Calculated properties

Calculations on BaAgGa6 in P4/mmm with DFT-r2SCAN yield a modulus of rigidity (G) of 30 GPa and a modulus of elasticity of 77 GPa.